Simulation summary

Calculations on Rh$_6$CaGe$_3$Sb (P-6m2) with HSE06 yield a density of states within about 0.4 eV of the Fermi level of 0.263 states/eV per atom. With HISS, we obtain for the (100) surface of PdRhAs (P4/nmm) (5.8 Å film) a work function of 4.79 eV. Calculations on the (110) surface of GaCo$_2$Ge (Fm-3m) (6.1 Å film) with HSE06 (remark: doubtful) yield a work function of 4.32 eV. With optB86b-vdW, we obtain for ZnCd$_2$MgSe$_4$ (P-42m) a calculated widest gap near the Fermi level of 1.048 eV and a calculated gap between filled and empty levels of 1.048 eV. With PBEsol, we obtain for Zn$_{10}$Au$_3$PdY$_2$ (Cm) a density of 9.272 g/cm³, a mean distance to the nearest neighbour of 2.606 Å, a lattice constant a of 10.64 Å, a lattice constant b of 7.502 Å, a lattice constant c of 7.308 Å and a β of the conventional cell of 110.2 °. With PBEsol, we obtain for the (110) surface of Y$_2$TeSe (P4mm) (14.5 Å film) a mean distance to the nearest neighbour of 2.868 Å, a distance between the film's outermost nuclei of 12.51 Å and a shortest distance between two atoms of 2.726 Å. With LDA, we obtain for Cu$_2$BeBr$_4$ (I-42m) a calculated band gap of 1.63 eV. With PBEsol, we obtain for Hf$_6$Sb$_2$As (P-62m) a lowest optical phonon at the zone centre (negative if imaginary) of -32.44 cm⁻¹. With optB86b-vdW, we obtain for CrPt7 (Fm-3m) (remark: doubtful: it includes the strain energy of another functional's geometry) a formation energy of -0.09 eV per atom. Calculations on the (001) surface of TaRhO$_4$ (P2/c) (10.2 Å film) with r2SCAN yield an ionization potential of 6.03 eV. With HSE06, we obtain for CaSnZnCdO₄ (Pm, No. 6) a calculated band gap of 1.56 eV. With HSE06, we obtain for the (11-20) surface of RhIrMg$_4$Ge$_2$ (P-6m2) (4.3 Å film) a density of states within about 0.2 eV of the Fermi level of 0.619 states/eV per atom. With LDA, we obtain for the (010) surface of Ga$_5$NiSc$_6$ (Cmmm) (20.8 Å film) a density of states within about 0.2 eV of the Fermi level of 0.744 states/eV per atom. With HSE06, we obtain for a neutral Co-on-Rh antisite (next to 6 La and 1 Pt) in La6Rh2CoPt (R3) (30-atom cell) a density of states within about 0.4 eV of the Fermi level of 0.586 states/eV per atom. Calculations on CsNa2TaS4 (I-42m) with HSE06 yield a formation energy of -1.30 eV per atom. With r2SCAN, we obtain for a neutral La vacancy in Ni$_4$LaSi (Cmmm) (36-atom cell) a density of states within about 0.4 eV of the Fermi level of 0.626 states/eV per atom. Calculations on the (001) surface of La2PtPd2 (Immm) (4.0 Å film) with PBEsol yield a surface energy of 1.58 J/m². Calculations on CaLaAsSe (R3m) with LDA yield a mean electron effective mass of 0.33 electron masses. With HSE06+D3(BJ), we obtain for V2MoS6 (C2/m) a calculated band gap of 0.00 eV. With BLYP, we obtain for a (10-10) film of Ag$_5$Pt (about 13 Å thick ({11-20} on the underlying hexagonal axes), with Au for the outermost Ag) a work function of 4.49 eV. With HSE06+D3(BJ), we obtain for a Ge atom occupying a Sn lattice site (site 5 of 5) in Sn$_5$S$_9$Se (P3m1) (1 in 15) a substitution energy of 0.88 eV. Calculations on the (001) surface of AlTi$_8$ (I4/mmm) (5.9 Å film) with PBEsol yield a density of states within about 0.2 eV of the Fermi level of 1.411 states/eV per atom. With vdW-DF2, we obtain for the (10-10) surface of delafossite GaCuO$_2$ (6.9 Å film) a work function of 6.07 eV. With r2SCAN, we obtain for the (0001) surface of La$_2$Se$_3$ (R-3c) (13.0 Å film) an electron affinity of 4.50 eV. With HSE06, we obtain for a Te atom occupying a S lattice site (site 1 of 8) in ZnCd$_3$S$_4$ (Pm) (6.25% Te) a lattice constant a of 7.143 Å, a lattice constant b of 4.093 Å, a lattice constant c of 13.63 Å, a mean distance from the doped site to its 4 nearest neighbours of 2.719 Å and a change in volume per atom of 2.202 %. Calculations on a neutral H interstitial defect in Pt$_3$Te$_8$ (R-3) (33-atom cell, Te-rich) with PBEsol yield a formation energy of 0.54 eV. With r2SCAN, we obtain for the (110) surface of InNiGe (F-43m) (4.2 Å film) a density of states within about 0.2 eV of the Fermi level of 0.537 states/eV per atom. Calculations on In$_3$Se$_4$ (R-3m) with LDA (remark: doubtful: it includes the strain energy of another functional's geometry) yield a formation energy of -0.54 eV per atom. With LDA, we obtain for CuHg2AlS4 (I-4) a volume of 20.8 Å³ per atom. Calculations on V substituting for Ta in theta-TaN (P-6m2) (1 in 18) with PBEsol yield a substitution energy of 0.21 eV. With HISS, we obtain for CuPdHf (I4mm) a density of states within about 0.2 eV of the Fermi level of 0.264 states/eV per atom and a mean Fermi velocity of 6.984 10⁵ m/s. Calculations on a Te atom occupying an I lattice site in FeSrO$_6$I (P312) (1 in 6) with HSE06 (remark: not the ground state) yield a calculated widest gap near the Fermi level of 1.266 eV, a calculated gap between filled and empty levels of 0.000 eV, a net spin moment of the cell of 17 μB and a largest spin moment on one atom of 2.840 μB.